Calculated properties

| formula | case | theory | remark | Hf 4f7/2 BE (vs. E_vac of the adsorbate-free surface, one-point calibration to experiment) [eV] |
|---|---|---|---|---|
| bare, unpassivated (001) surface of the monoclinic polymorph of HfO2 | surface Hf atom (bonded to 5 O, and to 2 F of the adsorbate; 1.2 Å below the adsorbate-free surface's top heavy atom) beside reacted WF6 (split into F5OW (with O from the slab, on Hf) and F (on Hf)), at a coverage of 0.95/nm² | HSE06 ΔSCF on r2SCAN+rVV10 geometries | its lab check passed, but had no case like this; the surface is metastable, as it has a lower form; its calibration, in a metal, may not carry over; other products may be lower; less sure for a transition metal in a compound | 22.61 |